Calculated properties

- AlN (hexagonal, P63mc) with 6.25% Te occupancy on the N site (3.0×10²¹ cm⁻³), periodic charge-neutral doping, pristine r2SCAN lattice constants, SOC not included: r2SCAN (remark: not checked against measurements; the structure may be peculiar to so small a cell) total spin moment per impurity 1 μ_B, site-projected magnetic moment of Te 0.00 μ_B, magnetic moment on the atoms neighboring Te 0.23 μ_B
- alpha-TeO2 in P41212, Mn on Te's site: DD-RSH-CAM minimum Mn–O interatomic distance in charge state 0 1.73 Å, displacement of Mn from the lattice site in charge state 0 0.33 Å, minimum Mn–O interatomic distance in charge state -1 1.85 Å, displacement of Mn from the lattice site in charge state -1 0.42 Å, minimum Mn–O interatomic distance in charge state -2 2.02 Å, displacement of Mn from the lattice site in charge state -2 0.12 Å
- amorphous-phase CaMgSi$_{2}$O$_{6}$, reaction Si-O + NH3 → Si-NH2 + H-O of one molecule with one Si-O bond, one site chosen for a low-lying TS, d(Si–O) = 1.7 Å, ∠Si–O–Si = 126°, 5 O on the attacked Si, 2 Si on the leaving O: r2SCAN on r2SCAN+rVV10 geometries (remark: barely checked against measurements; a learned potential made the glass; other bonds change too; probably about 0.2 eV too low, to judge by coupled cluster on molecules; the search is unsure in glasses with a metal) E$_{TS}$ (vs. free gas + empty glass) 1.36 eV
- a-InGaZnO$_{4}$ surface at a coverage of 6.9 OH/nm², band of the bend of OH bonded to Mo (mixed with the torsion of OH bonded to Mo; one mode per cell) at the reacting site after the step O-MoO2Cl* + H2O → O-MoO2(OH)* + HCl (earlier: MoO2Cl2 binds at O-H and loses Cl as HCl), supercell cross-section 1.2 nm²: r2SCAN+rVV10 (remark: such values missed their lab check in r2SCAN+rVV10; one small patch, and a learned potential made the glass; the product may have lower forms) harmonic frequency ω 1149 1/cm
- bare Ti(0001), O atom (in C3H7O; bonded to C, and to 3 Ti of the surface) of reacted iPrOH (split into C3H7O (on Ti) and H (on Ti)), coverage 0.84 per nm²: PBEsol ΔSCF on r2SCAN+rVV10 geometries (remark: its lab check passed, but had no case like this; other products may be lower) O 1s binding energy (referenced to the Fermi level, calibrated to one measured line) 532.35 eV
- ordered Ga$_{0.25}$Al$_{0.75}$P in No. 215, carbon interstitial, alloy with an ordered atomic arrangement: HSE06 minimum C–P interatomic distance in charge state +2 1.62 Å, minimum C–P interatomic distance in charge state +1 1.65 Å, minimum C–P interatomic distance in charge state 0 1.70 Å, minimum C–P interatomic distance in charge state -1 1.77 Å, minimum C–P interatomic distance in charge state -2 1.85 Å
- aqueous cleavage of the Si-O bond of Si(OH)3-OSO2OH (a cluster model of SiO2 in sulfuric acid) by HO2⁻ (keeping its O-O bond), 3 extra explicit H2O, [etchant] = 1 M, associative pathway: PBE0-D3(BJ)/SMD//B3LYP-D4 (remark: this method missed its lab check; the change with temperature is unreliable) base-10 logarithm of the per-bond Eyring rate in s⁻¹ at 80 °C and an etchant concentration of 1 mol L⁻¹ 5.2
- α-BeO, sulfur interstitial, most stable configuration on the diffusion path: PBEsol (remark: a rival form or path lies close; not checked against measurements) minimum eigenvalue of the elastic dipole tensor P(q = +2), electron chemical potential at the VBM (positive for a defect that expands the host) 21.9 eV, second-largest principal value of the elastic dipole tensor P$_{ij}$ at q = +2 with the Fermi level at the valence band edge (positive sign for expansion) 23.1 eV, largest eigenvalue of the defect force-dipole tensor at charge +2, with the Fermi level at the valence band edge (positive when the defect expands the lattice) 36.5 eV
- monoclinic HfO2 in P21/c, C on O's site next to Zr on Hf's site, charge +1, spin 1/2, on the O site with 3 Hf at a mean 2.08 Å, about C1 symmetry: HSE06 total spin population on the C atoms 0.71 electrons, total spin population on the Hf atoms 0.04 electrons, total spin population on the O atoms 0.22 electrons, total spin population on the Zr atoms 0.03 electrons
- cassiterite (SnO$_{2}$), mercury atom occupying a tin lattice site, charge -1, spin 1/2, about C2h symmetry, nucleus: Sn with 6 O at 2.03 to 2.08 Å, 3.72 Å from the atom with the most spin, mean of 2 alike: PBEsol on HSE06 geometries (remark: rough, as it's sensitive to the k-mesh; the isotropic part lacks core polarization) a$_{iso}$(¹¹⁹Sn) 9.90 MHz, anisotropic ¹¹⁹Sn hyperfine coupling constant b (A∥ = a + 2b) -3.48 MHz
- indium gallium oxide (amorphous, 2 In per 1 Ga), O atom (bonded to 2 In and 1 Ga at 1.85 to 2.12 Å), non-defective cell, melt-quench realization 8: r2SCAN (remark: such values missed their lab check; a learned potential made the glass) ¹⁷O quadrupole coupling C_Q (eQV_zz/h) 5.90 MHz, η (EFG) 0.05
- HfB$_{2}$ in No. 191, rhenium atom occupying a hafnium lattice site, chemical-potential range limited by precipitation of the pure elements or by vacancies forming spontaneously, without other compounds as competing phases: optB86b-vdW on r2SCAN geometries (remark: not checked against measurements; may not be converged with the cell's size) solution energy of Re under Hf-rich conditions, relative to bulk Re 4.02 eV, solution energy of Re under B-rich conditions, relative to bulk Re 0.90 eV
- dried amorphous SiO$_{2}$ substrate with exposed, strained silicon sites and 1.4 × 10¹⁴ free OH groups per cm², O atom (in CH3O3S; bonded to S; one of 2 alike) of reacted MeSO3H (split into CH3O3S (on Si) and H (on O)), at a coverage of 0.69/nm²: PBEsol ΔSCF on r2SCAN+rVV10 geometries (remark: not checked against measurements; one small patch, and a learned potential made the glass; the surface is metastable, as it has a lower form; other products may be lower) O 1s XPS chemical shift from O bound to S in gas-phase methanesulfonic acid (MSA) -0.19 eV
- C diffusion along the Σ5(210)[001] symmetric tilt GB in bcc W: RPBE (remark: the same calculation in r2SCAN missed its lab check) substitutional C energy relative to the most stable C site there 0.19 eV, ΔE(C_i) relative to the most stable C state there 0.00 eV
- cubic AlP, gold atom occupying an aluminum lattice site: r2SCAN (remark: the spin is unsure) number of unpaired electrons per defect of charge +1 1, number of unpaired electrons per defect of charge -1 1, number of unpaired electrons per defect of charge -2 0.0, local magnetic moment on the Au atom in charge state -1, within its PAW sphere 0.18 μ_B
- WC in No. 187, phosphorus interstitial, ground-state site, kick-out geometry with P on the C site, P neighbors: 6 W and 9 C, matrix C shifted off-lattice, P source: PH$_{3}$, by-product: H$_{2}$: r2SCAN (remark: not checked against measurements; the small cell strains the interstitial, raising its energy) solution energy without ZPE correction 6.03 eV, dissolution energy including zero-point vibrational energy 5.88 eV
- fluorinated bixbyite In$_{2}$O$_{3}$(111) with 3.4 F/nm², ligand transfer F* + GaCl3 → Cl* + GaFCl2, which hands Cl to a top In atom (originally bonded to 3 O and 3 F), 1.78 nm^2 surface supercell: RPBE//r2SCAN+rVV10 (remark: r2SCAN+rVV10 missed its lab check on barriers; a higher saddle may lie on the way; a more strongly bound state lies off this path; the reagent may bind far more strongly at the surface's O) overall activation barrier including product desorption (maximum energy increase from any state to a subsequent one) 1.54 eV
- gallium zinc oxide (amorphous, 1 Ga per 1 Zn), O atom (bonded to 1 Ga and 2 Zn; 3.17 Å from the defect) at interstitial H (charge +1; as a hydroxyl; nearest metals Ga at 2.4 Å, Zn at 2.4 Å, Ga at 3.0 Å, Zn at 3.1 Å and Zn at 3.5 Å): r2SCAN (remark: not checked against measurements; a learned potential made the glass; without the cell's charged background, about 0.2 eV higher per unit of positive charge; with the core hole its sign may differ) initial-state O 1s core-level binding energy shift relative to the O average in the defect-free film -0.03 eV, O 1s binding energy shift without final-state effects, relative to the same atom in the absence of the defect -0.01 eV
- thermal ALD of CuAl2 on Al-terminated θ-CuAl2(001) from Cu(hfac)(vtms), then AlCl3, then H2, doses: 10 Pa for 2 s then 100 Pa for 10 s then 100 Pa for 10 s, with 5 s purges, hfac: hexafluoroacetylacetonate, vtms: vinyltrimethylsilane, SiC5H12: a mean-field microkinetic model on rev-vdW-DF2 (worse than guessing on published processes) (remark: this model missed its lab check; the model has no sink for the precursor's carbon, so any that stays limits growth; saturation is unsure, as dense layers rebuild the surface; no growth of CuAl2, with solid Al2O3 favoured; that may be false, as this functional puts deposition too far uphill) net growth per cycle of aluminum at a deposition temperature of 200 °C 0.00 atoms/nm², net growth per cycle of copper at a deposition temperature of 200 °C 0.00 atoms/nm²
- chd* → cyclo[CH$_{2}$CHCHCHCHCH]* + H* over rhodium (111) precovered with 3.0 CH$_{2}$CHCH$_{2}$ adsorbates per nm², 1.01 nm² cell, chd: 1,3-cyclohexadiene: RPBE//rev-vdW-DF2 (remark: the layer rearranges into a higher form than its reference, and a lower one may exist; the barrier may be too high, as the path starts above the reactants' lowest state; the reactant is unbound in this method, so this means little) activation barrier relative to the adsorbed reactant 0.53 eV
- the reactant complex of the gas-phase abstraction SiH(N(CH3)2)3 + Cl → SiH(N(CH2)(CH3))(N(CH3)2)2 + HCl, doublet: PBE0-D3(BJ)//ωB97X-D3(BJ) (remark: not checked against measurements) ΔH(298 K) relative to separated reactants -96.7 kJ/mol
- surface step Si$_{2}$H$_{6}$* + Cl* → SiH$_{3}$SiH$_{2}$* + HCl* on Si-terminated tetragonal MoSi$_{2}$(112) with 8.1 Cl per nm² already adsorbed, cell cross-section 1.24 nm^2: rev-vdW-DF2 (remark: this method missed its lab check on clean surfaces' barriers; the surface itself rearranges; the layer has a lower arrangement that the search missed; the barrier may be too high, as the path starts above the reactants' lowest state; the layer rearranges into a higher form than its reference, and a lower one may exist; may include a further rebuilding of the surface) activation energy relative to the separately adsorbed reactants 1.89 eV
- otherwise adsorbate-free GaN(10$\bar{1}$0) surface, reaction H* + H* → H2(g) (recombinative desorption) at two bonded surface atoms (B-H and N-H), periodic surface cell, 1.32 nm²: r2SCAN+rVV10 Bader charge of reacting B (TS) 2.23 e, Bader charge of reacting N (TS) -1.81 e
- F on N's site with added H near the interface of Al2O3 on GaN(0001), distance from interface 1 0.4 Å, within GaN, (0001) Ga-face in contact with Al$_{2}$O$_{3}$: TASK (remark: one site in one model; a metastable level in HSE06; includes a wider rearrangement of the stack; the same calculation in HSE06 missed its lab check) Fermi level position above the GaN VBM where the stable charge state changes between 0 and -1 2.16 eV
- GaN, pair made of a germanium atom occupying a gallium lattice site and a manganese atom occupying a gallium lattice site, charge 0, spin 5/2, about C1 symmetry, nucleus: Ga with 4 N at 1.91 to 1.96 Å, 3.17 Å from the atom with the most spin: DD-PBE0 on HSE06 geometries ⁶⁹Ga quadrupolar coupling constant C$_{Q}$ -11.4 MHz, atomic spin population (Voronoi partitioning) 0.011 electrons
- bare (111)-oriented Al, band of the skeletal bend at C bonded to O and Ru (mixed with the skeletal bend at Ru bonded to three Al and six C; the 3rd highest in wavenumber of 3 such; one mode per cell) at the reacting site after the step Ru(dmbd)(CO)3 → Ru(dmbd)(CO)2* + CO* (dmbd = 2,3-dimethylbutadiene), supercell cross-section 1.1 nm²: rev-vdW-DF2 (remark: such values missed their lab check in r2SCAN+rVV10; the product may have lower forms) harmonic frequency ω 383 1/cm
- gaseous SiMe3(NH2), name: aminotrimethylsilane: binary-encounter-Bethe (BEB) theory on G0W0 levels//ωB97X-D3(BJ) (remark: this method missed its lab check) maximum total EI cross section 16.0 Å²
- monoclinic ZrO2 in P21/c, Te on O's site, charge +1, spin 1/2, on the O site with 3 Zr at a mean 2.09 Å, about C1 symmetry, nucleus: O with 4 Zr at 2.09 to 2.38 Å, 2.87 Å from the atom with the most spin: HSE06 (remark: this charge is never the stable one) smallest-magnitude principal value of the ¹⁷O hyperfine tensor -6.69 MHz, ¹⁷O A-tensor eigenvalue of intermediate magnitude -6.79 MHz, ¹⁷O principal hyperfine coupling constant (largest in magnitude) -12.4 MHz, core contribution to the ¹⁷O Fermi contact term 1.32 MHz
- aqueous cleavage of the Si-C bond of Si(OH)2-CH2 in the ring Si(OH)2CH2(SiH2CH2)2 (a cluster model of SiC or SiCO) by HF2⁻, 3 extra explicit H2O, [etchant] = 1 M, associative pathway: B3LYP-D4/C-PCM (remark: this method missed its lab check) increase in Gibbs energy at 25 °C across the pair of points setting the barrier in ωB97M-V 172.2 kJ/mol
- O vacancy near the polar 4H-SiC/SiO$_{2}$ interfaces (model 3), 0.6 Å into the amorphous SiO2 from interface 2, the C face, (000-1), of 4H-SiC against SiO2, total charge 0, reaction: Si-C + H2 → Si-H + H-C: r2SCAN+rVV10 (remark: one path at one site in one model; may include a change elsewhere in the stack; not checked against measurements) activation barrier in the forward direction 2.75 eV, backward barrier 2.22 eV, energy difference between final and initial states, E$_{f}$ − E$_{i}$ 0.53 eV
- SnCl$_{3}$ + SiCl$_{4}$ abstraction channel of the gas-phase SnCl$_{4}$ + SiCl$_{3}$ reaction: ωB97M-V//ωB97X-D3(BJ) (remark: this method missed its lab check on activation energies) activation enthalpy at 298 K relative to the separated reactants on the doublet surface 12.6 kJ/mol
- Ag in Fm-3m, in tension along [111], other stresses relaxed: r2SCAN tensile Cauchy stress σ at a strain of 1% 1.08 GPa, tensile Cauchy stress σ at a strain of 2.5% 2.69 GPa, tensile Cauchy stress σ at a strain of 5% 5.27 GPa, tensile Cauchy stress σ at a strain of 7.5% 7.46 GPa